Computed values

r2SCAN meta-GGA run on SrNi₅GeSi₂ (Cmcm) finished: density ρ = 6.56 g cm⁻³, energy relative to the most stable decomposition products = -13 meV atom⁻¹, cohesive energy (E_coh) = 4.80 eV atom⁻¹, electronic density of states at the Fermi level N(EF) = 0.45 per eV per atom
r²SCAN+rVV10 run on Li3SbS4 (Pban) finished: density ρ = 2.71 g cm⁻³, cohesive energy (E_coh) = 3.32 eV atom⁻¹
DFT (PBE) run on BaZn₂As₂ (P3̄m1) finished: density ρ = 5.64 g cm⁻³, energy relative to the most stable decomposition products = 31 meV atom⁻¹, cohesive energy (E_coh) = 2.67 eV atom⁻¹
r2SCAN meta-GGA run on CuGaSe₂ (Pna2₁) finished: density ρ = 5.54 g cm⁻³, energy relative to the most stable decomposition products = 8 meV atom⁻¹, cohesive energy (E_coh) = 3.51 eV atom⁻¹; vs measured: CuGaSe2 (I-42d): cohesive energy = 3.456 eV per atom (mass spectrometry); CuGaSe2 (chalcopyrite, I-42d): density = 5.56 g/cm³
r2SCAN meta-GGA run on Cs₂Ag₂F₁₃ (P1̄) finished: density ρ = 4.08 g cm⁻³, energy relative to the most stable decomposition products = 45 meV atom⁻¹, cohesive energy (E_coh) = 2.49 eV atom⁻¹
r²SCAN+rVV10 run on Se6BrCl2 (Cm) finished: density ρ = 4.35 g cm⁻³, energy relative to the most stable decomposition products = 43 meV atom⁻¹, cohesive energy (E_coh) = 2.39 eV atom⁻¹
r2SCAN meta-GGA run on Y₂Pt (Pnma) finished: density ρ = 8.20 g cm⁻³, energy relative to the most stable decomposition products = -31 meV atom⁻¹, cohesive energy (E_coh) = 5.64 eV atom⁻¹, electronic density of states at the Fermi level N(EF) = 0.93 per eV per atom
r²SCAN+U run on NaCrTc2O6 (Cm) finished: density ρ = 4.64 g cm⁻³, energy relative to the most stable decomposition products = 69 meV atom⁻¹
r²SCAN+rVV10 run on FePS₄ (P2₁/m) finished: density ρ = 2.93 g cm⁻³, energy relative to the most stable decomposition products = 48 meV atom⁻¹, cohesive energy (E_coh) = 3.81 eV atom⁻¹
r²SCAN+rVV10 run on Cs₃AuSe (R3c) finished: density ρ = 4.27 g cm⁻³, energy relative to the most stable decomposition products = 139 meV atom⁻¹, cohesive energy (E_coh) = 2.55 eV atom⁻¹
r2SCAN meta-GGA run on Cs₃AuF₆ (C2/m) finished: density ρ = 5.08 g cm⁻³, cohesive energy (E_coh) = 3.35 eV atom⁻¹
r2SCAN meta-GGA run on (N₂H₄)(Se₂Br₂)₂ (P1̄) finished: density ρ = 3.42 g cm⁻³, energy relative to the most stable decomposition products = 174 meV atom⁻¹, cohesive energy (E_coh) = 2.57 eV atom⁻¹
r²SCAN+U run on CuCr₂O₇ (Cmcm) finished: density ρ = 2.97 g cm⁻³, energy relative to the most stable decomposition products = 15 meV atom⁻¹
r²SCAN+U+rVV10 run on CoRuI5 (C2/m) finished: density ρ = 5.89 g cm⁻³, energy relative to the most stable decomposition products = 19 meV atom⁻¹, electronic density of states at the Fermi level N(EF) = 0.53 per eV per atom
r²SCAN+D4 run on NSO₃F₃ (P1) finished: density ρ = 2.28 g cm⁻³
r²SCAN+U run on KCrO₂ (R3̄m) finished: density ρ = 4.26 g cm⁻³, energy relative to the most stable decomposition products = -68 meV atom⁻¹
r2SCAN meta-GGA run on LiMnVO₄ (Cmcm) finished: density ρ = 3.76 g cm⁻³, cohesive energy (E_coh) = 5.42 eV atom⁻¹
DFT (PBE) run on KBeP (P63/mmc) finished: density ρ = 2.08 g cm⁻³, energy relative to the most stable decomposition products = -76 meV atom⁻¹, cohesive energy (E_coh) = 3.14 eV atom⁻¹
r²SCAN+D4 run on AgPaSe₃ (Cmcm) finished: density ρ = 7.97 g cm⁻³, energy relative to the most stable decomposition products = -18 meV atom⁻¹
r2SCAN meta-GGA run on LiAl(CN₂)₂ (C2/c) finished: density ρ = 2.40 g cm⁻³, energy relative to the most stable decomposition products = 17 meV atom⁻¹, cohesive energy (E_coh) = 5.58 eV atom⁻¹
DFT (PBE) run on CaCdPb (P6₃mc) finished: density ρ = 6.93 g cm⁻³, energy relative to the most stable decomposition products = -27 meV atom⁻¹, cohesive energy (E_coh) = 2.27 eV atom⁻¹, electronic density of states at the Fermi level N(EF) = 0.19 per eV per atom
r²SCAN+rVV10 run on BaCdTe2 (Pnma), no spin finished: density ρ = 5.80 g cm⁻³, cohesive energy (E_coh) = 3.42 eV atom⁻¹
r2SCAN meta-GGA run on SrLaMgRuO₆ (Pc) finished: density ρ = 6.07 g cm⁻³, energy relative to the most stable decomposition products = -21 meV atom⁻¹, cohesive energy (E_coh) = 5.77 eV atom⁻¹
DFT (PBE) run on CuGaF6 (P21/c) finished: density ρ = 4.17 g cm⁻³, cohesive energy (E_coh) = 3.60 eV atom⁻¹